First-principles data

Within r2SCAN+rVV10, trigonal Te(10-10) with a tetragonal GeO2(100) overlayer is found to have a work of separation of 0.35 J m⁻², a minimum interfacial distance of 3.10 Å and an interfacial dipole of 1.07 eV.
Within r2SCAN+rVV10, cubic RuAl(100) with a B20 PdGa(100) overlayer is found to have a work of separation of 4.62 J m⁻², a minimum interfacial distance of 2.47 Å and a ΔΦ (PdGa relative to RuAl) of 0.03 eV.
Within r2SCAN+rVV10, tetragonal Ca3BN3(110) with a tetragonal MoSi2(101) overlayer (remark: this method failed a lab check: work of separation) is found to have a work of separation of 1.57 J m⁻².
tetragonal WO3(001) with a rhombohedral LaCuO3(01-12) overlayer was studied in r2SCAN+rVV10 (remark: this method failed a lab check: work of separation), where its work of separation equals 0.83 J m⁻².
Within r2SCAN+rVV10, I-42m Cu2HgGeS4(110) on F-43m HfPdSn(110) is found to have a work of separation of 2.25 J m⁻², a minimum interfacial distance of 2.40 Å and an interfacial dipole of 1.13 eV.
Within r2SCAN+rVV10, Fm-3m Pt(100) on R-3m Ba2NF(10-14) (remark: this method failed a lab check: work of separation) is found to have a work of separation of 2.45 J m⁻².
Within r2SCAN+rVV10, Ni(001) on rock salt-structured TiN(110) is found to have a work of separation of 3.91 J m⁻², an adhesion energy W_ad (capped at twice the metal's surface energy) of 3.91 J m⁻², a Young contact angle θ_Y of 70 degrees and an equilibrium interface separation d_eq of 1.95 Å.
hexagonal PtSn(10-10) with an orthorhombic Cu3Sn(001) overlayer was studied in r2SCAN+rVV10, where its work of separation equals 2.23 J m⁻², its minimum interfacial distance equals 2.71 Å and its ΔΦ (Cu3Sn relative to PtSn) equals 0.16 eV.